Simulation summary

crystal, functional, remark, ΔrE for separately adsorbed species [eV]
"CH3CHCHC* dissociation into CH3CCHC* + H* on ScSi(010) (Sc/Si termination, c < a < b setting)", rev-vdW-DF2, not checked against measurements, -0.10